First-principles data

formula & space group & case & method & result \\
\hline
CoFe2TcO6 & R32 & - & r2SCAN+U & mass per unit volume 5.81 g/cc; E$_{hull}$ (compound itself excluded from the hull) 32 meV per atom \\
silver orthovanadate (Ag$_{3}$VO$_{4}$) & No. 5 & no spin & DFT (r2SCAN) & computed energy band gap 1.63 eV \\